DFT-PBEsol predicts that AlSn$_{3}$Ca$_{2}$ (Cm, monoclinic) (remark: without LO-TO splitting) has a maximum zone-center phonon frequency (no LO-TO splitting) of 240 cm-1.